First-principles data

| formula | system | method | remark | effective coordination number of In | largest displacement of In from its ideal site [Å] | largest displacement of O from its ideal site [Å] | largest displacement of Cl from its ideal site [Å] |
|---|---|---|---|---|---|---|---|
| anatase polymorph of TiO₂ with substitution of 1 Ti by In and 1 O by Cl in every 16 formula units | lowest arrangement found, stress-free, space group Pm | r2SCAN+rVV10 | not checked against measurements | 5.2 | 0.07 | 0.36 | 0.80 |